Simulation summary

formula, symmetry, system, method, remark, result
(10-10)-oriented Mn2Ga2Sn surface, P-3m1, 7.5 Å film, DFT-PBEsol, -, density of states within about 0.2 eV of the Fermi level 0.529 states/eV per atom; spin polarisation near the Fermi level -19.75 %; largest spin moment on one atom 3.299 μB
Ga2S2Te, R-3m, "isolated sheet, 2 layers", r2SCAN+D4, -, density of states within about 0.2 eV of the Fermi level 0.218 states/eV per atom
(110)-oriented Ca2Ru3O8 surface, C2/m, 5.0 Å film, DFT-PBEsol, -, density of states within about 0.2 eV of the Fermi level 0.582 states/eV per atom; spin polarisation near the Fermi level -32.92 %; largest spin moment on one atom 0.570 μB
(010)-oriented Y7Pd2S2 surface, Imm2, 14.9 Å film, DFT (r2SCAN), -, density of states within about 0.2 eV of the Fermi level 1.044 states/eV per atom
(11-20)-oriented AuInSb surface, P3m1, 8.1 Å film, r2SCAN+SOC, -, density of states within about 0.2 eV of the Fermi level 0.489 states/eV per atom
Pt5Pd, P4/mmm, -, DFT (r2SCAN), -, density of states within about 0.2 eV of the Fermi level 1.773 states/eV per atom
(110)-oriented CoNiZn2 surface, Fm-3m, 4.0 Å film, rVV10+SOC, -, "density of states within about 0.2 eV of the Fermi level 1.151 states/eV per atom; largest spin moment on one atom 1.011 μB; largest orbital moment on one atom, in size 0.083 μB"
(110)-oriented CaRhN surface, P4/mmm, 7.5 Å film, hybrid DFT (HSE06), -, density of states within about 0.2 eV of the Fermi level 0.319 states/eV per atom
(100)-oriented BaZn2AsSb surface, P4/nmm, 4.8 Å film, r2SCAN+SOC, -, density of states within about 0.2 eV of the Fermi level 0.321 states/eV per atom
Nb2Pd, Fmmm, "(100) surface, 9.0 Å film", optB86b-vdW, -, density of states within about 0.2 eV of the Fermi level 1.178 states/eV per atom
(100)-oriented Ta4FeCo surface, I422, 12.1 Å film, DFT (r2SCAN), -, density of states within about 0.2 eV of the Fermi level 1.039 states/eV per atom
O3-NaTiS2, R-3m, "(11-20) surface, 10.4 Å film", BEEF-vdW, -, density of states within about 0.2 eV of the Fermi level 0.577 states/eV per atom
Pt2GaSi, P21/m, -, WC, -, density of states within about 0.2 eV of the Fermi level 0.237 states/eV per atom
(10-10)-oriented Mg3RhAl3Si2 surface, P-62m, 17.4 Å film, r2SCAN+SOC, -, density of states within about 0.2 eV of the Fermi level 0.323 states/eV per atom
scandium monogermanide (ScGe), Pnma, "(001)-oriented surface, 10.8 Å film", hybrid DFT (HSE06), -, density of states within about 0.2 eV of the Fermi level 0.497 states/eV per atom
(100)-oriented Lu2Au2In surface, P4/mbm, 7.7 Å film, HISS, doubtful, density of states within about 0.2 eV of the Fermi level 0.548 states/eV per atom